Calculated properties

compound & system & theory & remark & ionization potential [eV] \\
\hline
ordered Hf0.5Zr0.5Se2 & 2D form & PBE0@PBE & - & 6.22 \\
Bi2InSb3S9 & 2D form & r2SCAN+rVV10 & doubtful & 5.90 \\
AsSbSeTe2 & 2D form & rSCAN & - & 4.78 \\
SnSSe & 2D form & DFT (PBEsol) & - & 6.13 \\
WSSe & sheet, +0.5% biaxial strain in its plane & DFT (PBEsol) & - & 5.40 \\
ordered W0.5Mo0.5Te2 & 2D form, in-plane uniaxial ε = +1.5%, ⊥ shortest lattice translation, other dimensions kept constant & DFT (PBE) & - & 4.80 \\
GeS2 & 2D form, in-plane uniaxial ε = +3%, ⊥ shortest lattice translation, other dimensions kept constant & HSE06@PBE & - & 6.32 \\
WO2 & 2D form & revPBE & - & 6.37 \\
ScGe2SbSe5 & 2D form, in-plane εxx = εyy = +3% & HSE06 hybrid DFT & doubtful & 5.46 \\
As4Se3S3 & sheet, +1% uniaxial strain along a shortest lattice vector & DFT (PBE) & doubtful & 5.64 \\
ordered HfS1.5Se0.5 & 2D form & HSE06@PBE & - & 6.54 \\
BiSbSe3 & 2D form & DFT-LDA & doubtful & 5.67 \\
Ge2SbAlS5 & 2D form, in-plane εxx = εyy = -1.6% & RPBE & doubtful & 4.37 \\
In2Ga2Se3Te & 2D form & WC & doubtful & 5.12 \\
GeSe & sheet & rev-vdW-DF2 & - & 4.67 \\
InS & 2D form, in the unit cell of InSe & HSE06 hybrid DFT & - & 6.12 \\